DFT results

gas-phase reaction Hf(CH3O)3Cp + Si(OH)(CH3)(OSiH3)2 → Hf(OSi(CH3)(OSiH3)2)(CH3O)2Cp + CH3OH, second reactant: a molecular model of a silanol beside a methyl; surface modeled: a low-k organosilicate | ωB97M-V//ωB97X-D3(BJ) (remark: not checked against measurements) | Gibbs energy of reaction at 100 °C and 1 bar: -18.6 kJ/mol | Gibbs energy of reaction at 200 °C and 1 bar: -13.4 kJ/mol | Gibbs energy of reaction at 300 °C and 1 bar: -8.1 kJ/mol | Gibbs energy of reaction at 400 °C and 1 bar: -2.9 kJ/mol
gas-phase reaction Ir(Me-amd)(CO)2 + HCl → IrH(Me-amd)Cl(CO)2, Me-amd: N,N'-dimethylacetamidinate | ωB97M-V//ωB97X-D3(BJ) (remark: this method missed its lab check on transition metals' reaction enthalpies; the path may end in a higher isomer of the product) | Gibbs energy of reaction at 100 °C and 1 bar: -19.7 kJ/mol | Gibbs energy of reaction at 200 °C and 1 bar: -3.8 kJ/mol | Gibbs energy of reaction at 300 °C and 1 bar: 12.0 kJ/mol | Gibbs energy of reaction at 400 °C and 1 bar: 27.6 kJ/mol